Formula & Symmetry & Case & Theory & Surface energy [J/m²] \\
\hline
LiSn₄S₈ & F4̄3m & (311) face & DFT (r2SCAN) & 0.23 \\
LiCuGa2O4 & Pc & (101) surface & DFT (r2SCAN) & 1.15 \\